First-principles data

* Ni2Ir2S5 [R-3m]: r2SCAN+rVV10 energy of formation -0.47 eV per atom
* GeSi3 [P-6m2]: r2SCAN meta-GGA energy of formation 0.02 eV per atom
* Ba2LuO3(O2) [Pmn21]: r2SCAN meta-GGA (remark: the magnetic order is undecided) largest atomic moment 0.31 μB, magnetisation 0.09 T, lead of parallel spins over the best other order 0.0 meV per magnetic atom
* ThGaSi [I41md], compare: mixture: LDA against the same mixture relaxed again energy in LDA above the mixture of its competing phases 31 meV per atom
* Gd2NF3 [Ibam]: r2SCAN meta-GGA gain of a spin spiral over the lowest collinear order 0.0 meV per magnetic atom, angle from collinear of the spiral's nearest spins that turn 0.00 °, twist of the spin spiral 0 ° per nm
* Ge2MoO6 [C2/c]: r2SCAN+U volume 13.2 Å³ per atom
* LiPt2ScO6 [Cmmm]: r2SCAN meta-GGA volume 10.9 Å³ per atom
* Li4TiMo12S16 [P-1]: r2SCAN meta-GGA volume 17.2 Å³ per atom
* WFeB [Pnma]: r2SCAN with spin-orbit coupling in second variation orbital moment of the most magnetic atom in r2SCAN 0.111 μB
* Y3CuAs2O2 [P-6m2]: r2SCAN+rVV10 net moment 0.00 μB per atom
* K2NaScO3 [Cmme], (101) facet: r2SCAN meta-GGA ionization potential 3.35 eV
* CaMnTiN3 [C2/m]: r2SCAN+U net moment 0.00 μB per atom
* SnGe2Sb [C2/m]: r2SCAN+rVV10 volume 26.0 Å³ per atom
* Ta2MoO6 [P-31m]: r2SCAN+U shear modulus 93 GPa, Young's modulus 241 GPa
* Li2RuWO6 [P1]: r2SCAN+U calculated least direct gap 1.24 eV
* BaFeTe3 [Pca21]: r2SCAN meta-GGA energy of formation -0.83 eV per atom